We ran r²SCAN on CaNiIn (C2/m) and found that its resistivity times mean free path along worst axis is 29.1 ×10⁻¹⁶ Ω m².
We ran r²SCAN on LaGeSi (Immm) and found that its resistivity times mean free path along worst axis is 27.7 ×10⁻¹⁶ Ω m².
When Y10OsAl3 (P63/mmc) is calculated with r²SCAN, the resistivity times mean free path along worst axis is 50.1 ×10⁻¹⁶ Ω m².
When Zr2O (Pnnm) is calculated with r²SCAN, the resistivity times mean free path along worst axis is 29.0 ×10⁻¹⁶ Ω m².